According to r2SCAN, Ta2Si in Pnma has a bulk modulus of 221 GPa.

According to r²SCAN+rVV10, GaSI in No. 29 has a bulk modulus of 17 GPa.